Computed values

Crystal & Space group & Theory & Change in DFT band gap on going to the zinc-blende structure [eV] & ΔV/V$_{initial}$ (initial phase → zinc blende) [%] \\
\hline
AgI & Fm-3m & the relaxation of a second structure type (r²SCAN+rVV10) & 0.67 & 23.8 \\
rock-salt LiBr & Fm$\bar{3}$m & the relaxation of a second structure type (r²SCAN+rVV10) & -0.31 & 21.6 \\
rock-salt LiI & - & the relaxation of a second structure type (r²SCAN+rVV10) & 0.00 & 20.8 \\
rock-salt RbF & Fm-3m & the relaxation of a second structure type (r²SCAN) & -1.02 & 33.9 \\